First-principles data

Q: What does LDA give for rhombohedral TiMo₂Ni₉ (R3m, #160)?
A: The near-Fermi-level density of states (DOS, window half-width ≈ 0.4 eV) is 0.880 states/eV per atom.

Task: estimate the LDA result for MnFe2Pt4Ni5 (Pmmm).
Answer: near-Fermi-level density of states (DOS, window half-width ≈ 0.4 eV) 0.961 states/eV per atom, spin polarization around the Fermi energy -24.48 % and highest spin moment of any atom 3.201 μ_B

Q: What does r2SCAN give for orthorhombic NbV₂WSi₈ (Pmmm, #47)?
A: The near-Fermi-level density of states (DOS, window half-width ≈ 0.4 eV) is 0.318 states/eV per atom.

Q: What does r2SCAN give for monoclinic ordered Ge₀.₇₅Si₁.₂₅C (Pm, #6) (-1.6% equibiaxial strain in (100))?
A: The near-Fermi-level density of states (DOS, window half-width ≈ 0.4 eV) is 0.166 states/eV per atom and the mean biaxial stress (tension positive) is -3.691 GPa.

Task: estimate the PBE result for orthorhombic Zr₂CN (Pmmn, #59).
Answer: near-Fermi-level density of states (DOS, window half-width ≈ 0.4 eV) 0.231 states/eV per atom

Task: estimate the PBE result for monoclinic VO₂ (P2₁/c, #14).
Answer: near-Fermi-level density of states (DOS, window half-width ≈ 0.4 eV) 0.375 states/eV per atom, spin polarization around the Fermi energy 97.51 % and highest spin moment of any atom 1.177 μ_B

Q: What does LDA give for trigonal ordered Bi₂Se₀.₅S₀.₅ (P-3m1, #164)?
A: The near-Fermi-level density of states (DOS, window half-width ≈ 0.4 eV) is 0.421 states/eV per atom.

Q: What does SCAN give for monoclinic Pb₃CGe₂ (Cm, #8)?
A: The near-Fermi-level density of states (DOS, window half-width ≈ 0.4 eV) is 0.256 states/eV per atom.

Task: estimate the PBE result for Ir3Ge7-type Mo₃Sb₇ (remark: doubtful).
Answer: near-Fermi-level density of states (DOS, window half-width ≈ 0.4 eV) 0.722 states/eV per atom

Q: What does LDA give for hexagonal HfV₄C₃ (P6₃/mmc, #194)?
A: The near-Fermi-level density of states (DOS, window half-width ≈ 0.4 eV) is 0.719 states/eV per atom.

Task: estimate the PBEsol result for monoclinic ordered Zr₀.₅Ti₀.₅N (C2, #5).
Answer: near-Fermi-level density of states (DOS, window half-width ≈ 0.4 eV) 0.394 states/eV per atom

Task: estimate the LDA result for monoclinic Co₃NiSi₈ (C2/m, #12).
Answer: near-Fermi-level density of states (DOS, window half-width ≈ 0.4 eV) 0.285 states/eV per atom

Task: estimate the LDA result for monoclinic CdSnO₂ (Pm, #6) (at the lattice parameters of MgSnO₂).
Answer: near-Fermi-level density of states (DOS, window half-width ≈ 0.4 eV) 0.094 states/eV per atom

Task: estimate the PBE+D3(BJ) result for trigonal SnReTeO₈ (P3m1, #156).
Answer: near-Fermi-level density of states (DOS, window half-width ≈ 0.4 eV) 0.157 states/eV per atom

Task: estimate the LDA result for monoclinic ordered NiSi₀.₁₂₅Ge₀.₈₇₅ (Pm, #6) (+0.8% equibiaxial strain in (001)) (remark: doubtful: the average over energy may be far from the value at the Fermi level itself, and can even change the other way).
Answer: near-Fermi-level density of states (DOS, window half-width ≈ 0.4 eV) 0.299 states/eV per atom

Task: estimate the PBEsol result for orthorhombic TiRuO₄ (Pmn2₁, #31) (-1.5% strain applied along the [001] axis) (remark: doubtful).
Answer: near-Fermi-level density of states (DOS, window half-width ≈ 0.4 eV) 0.429 states/eV per atom and spin polarization around the Fermi energy -4.86 %

Task: estimate the PBEsol result for cubic Cu₃O₄ (Fd-3m, #227) (at the lattice parameters of Co₃O₄).
Answer: near-Fermi-level density of states (DOS, window half-width ≈ 0.4 eV) 0.812 states/eV per atom, spin polarization around the Fermi energy 17.70 % and highest spin moment of any atom 0.490 μ_B

Q: What does PBE give for orthorhombic Nb₇MoN₈ (Pmm2, #25)?
A: The near-Fermi-level density of states (DOS, window half-width ≈ 0.4 eV) is 0.229 states/eV per atom.

Task: estimate the TPSS result for TaNbN2 (P-6).
Answer: near-Fermi-level density of states (DOS, window half-width ≈ 0.4 eV) 0.129 states/eV per atom

Task: estimate the PBE result for hexagonal Fe₂Mo (P6₃/mmc, #194) (remark: doubtful).
Answer: near-Fermi-level density of states (DOS, window half-width ≈ 0.4 eV) 1.200 states/eV per atom, spin polarization around the Fermi energy 10.34 % and highest spin moment of any atom 1.200 μ_B

Q: What does LDA give for monoclinic Pd₃Rh₃SbBi₅ (Cm, #8)?
A: The near-Fermi-level density of states (DOS, window half-width ≈ 0.4 eV) is 0.593 states/eV per atom.

Q: What does PBE give for trigonal VW₂MoS₈ (P3m1, #156)?
A: The near-Fermi-level density of states (DOS, window half-width ≈ 0.4 eV) is 0.144 states/eV per atom, the spin polarization around the Fermi energy is -25.01 % and the highest spin moment of any atom is 0.983 μ_B.

Q: What does PBE give for Ruddlesden–Popper Sr₂FeO₃F (+1% equibiaxial strain in (001)) (remark: doubtful)?
A: The near-Fermi-level density of states (DOS, window half-width ≈ 0.4 eV) is 0.256 states/eV per atom, the spin polarization around the Fermi energy is -59.80 % and the strain energy is 1.036 meV atom⁻¹.

Task: estimate the PBE result for tetragonal VFeNiSi (I-4m2, #119) (at 8 GPa).
Answer: near-Fermi-level density of states (DOS, window half-width ≈ 0.4 eV) 0.996 states/eV per atom and highest spin moment of any atom 1.034 μ_B

Q: What does PBE give for hexagonal TaW₃C₂ (P6₃/mmc, #194)?
A: The near-Fermi-level density of states (DOS, window half-width ≈ 0.4 eV) is 0.666 states/eV per atom.

Task: estimate the PBE result for tetragonal ZrTa₇C₈ (I4/mmm, #139) (+2.4% equibiaxial strain in (001)).
Answer: near-Fermi-level density of states (DOS, window half-width ≈ 0.4 eV) 0.306 states/eV per atom

Task: estimate the PBEsol result for tetragonal WCrO₆ (P42₁2, #90).
Answer: near-Fermi-level density of states (DOS, window half-width ≈ 0.4 eV) 0.104 states/eV per atom

Task: estimate the PBE result for monoclinic ordered Si₃.₅Ge₁.₅C₂ (Cm, #8).
Answer: near-Fermi-level density of states (DOS, window half-width ≈ 0.4 eV) 0.124 states/eV per atom

Task: estimate the PBE result for anti-Th3P4-type La₄Sb₃ (-1.6% strain applied along the [111] axis).
Answer: near-Fermi-level density of states (DOS, window half-width ≈ 0.4 eV) 0.951 states/eV per atom, strain energy 1.564 meV atom⁻¹ and uniaxial stress σ (positive in tension) -0.963 GPa

Task: estimate the r2SCAN result for tetragonal V₂MoS₆ (P4₂/mnm, #136) (at 10 GPa).
Answer: near-Fermi-level density of states (DOS, window half-width ≈ 0.4 eV) 0.624 states/eV per atom

Task: estimate the r2SCAN result for orthorhombic WReO₆ (Cmmm, #65).
Answer: near-Fermi-level density of states (DOS, window half-width ≈ 0.4 eV) 0.210 states/eV per atom

Q: What does PBE give for monoclinic TaNb₃W₄Mo₄ (Cm, #8) (-3% strain applied along the [100] axis) (remark: doubtful: the k-mesh, or the interpolation on it, may be too coarse)?
A: The near-Fermi-level density of states (DOS, window half-width ≈ 0.4 eV) is 0.561 states/eV per atom.